Calculated properties

| Crystal | Space group | Functional | CIELAB lightness L* | CIELAB red-green coordinate a* | Yellowness (b*) | Chroma in the CIE L*a*b* colour space |
|---|---|---|---|---|---|---|
| L12 Pt3Zn | - | r2SCAN | 86 | -6 | 4 | 7 |
| In5Ga6 | C2/m, monoclinic | r2SCAN | 94 | 0.00 | -1 | 1 |
| Hf6Zn5In | Immm | r2SCAN | 77 | 2 | 0.00 | 2 |
| Mg2ZrZn6 | P6/mmm, hexagonal | r2SCAN | 84 | 3 | 5 | 6 |
| La6CoIrIn2 | I4/mmm, tetragonal | r2SCAN | 79 | -5 | 8 | 10 |
| MgCu5In2 | P4/mmm, tetragonal | r2SCAN | 77 | -4 | -8 | 9 |
| Ti4Ru5Al | P4/mmm, tetragonal | r2SCAN | 81 | -1 | -3 | 3 |
| YPd2Ga5 | Immm, orthorhombic | r2SCAN | 83 | -2 | 0.00 | 2 |
| Sc5CoRu4 | P4/mmm | r2SCAN | 70 | -5 | -1 | 5 |
| CeNi2Al3 | P6/mmm, hexagonal | r2SCAN | 72 | 5 | -4 | 6 |
| Sc6Ni16Al7 | Fm-3m, cubic | r2SCAN | 79 | 2 | 4 | 5 |
| FeCu5Al2 | P4/mmm | r2SCAN | 83 | 0.00 | 10 | 10 |